Simulation summary

MS-B86bl predicts that B-type Y2O3 (biaxial ε∥ = +3%, (010) plane) has a calculated smallest direct gap of 4.532 eV. In experiments on unstrained Y2O3 (Ia-3), the band gap is 5.6 eV (approximate).

PBEsol gives rhombohedral In3B2As2Sb3 in R3m a formation energy of 0.48 eV per atom.

PBEsol predicts that orthorhombic Ti5P6 in Cmmm has a formation energy of -0.89 eV per atom.

LDA predicts that trigonal ordered Ta0.5Nb0.5C in P-3m1 (at a pressure of 4 GPa) (remark: doubtful) has a density of states within about 0.2 eV of the Fermi level of 0.481 states/eV per atom.